| formula | case | theory | remark | defect formation energy for electrons exchanged with the electrode Fermi level, with respect to N₂ and O₂ molecules [eV] |
|---|---|---|---|---|
| O site occupied by N in a stack of amorphous Al₂O₃ between two TiN(001) contacts with an extra 5.2 O per nm² | N = 8.6×10¹³ cm⁻², a-Al₂O₃ site coordinated to 3 Al, 5.3 Å from the electrode's outermost plane at interface 1 | LAK | one site in one model; the defect moves or rebonds away from this site; includes a wider rearrangement of the stack; a lone defect's would differ; not checked against measurements | 4.51 |